First-principles data

Task: estimate the r²SCAN+SOC result for the (001) facet of Ag2Ca4Sr (space group P21/m) (slab thickness = 8.2 Å) (remark: doubtful).
Answer: near-Fermi-level density of states (DOS, window half-width ≈ 0.2 eV) 0.679 states/eV per atom

Q: What does v2-sregTM give for ordered NbWS2.5Te1.5 (space group Pm)?
A: The near-Fermi-level density of states (DOS, window half-width ≈ 0.4 eV) is 0.440 states/eV per atom.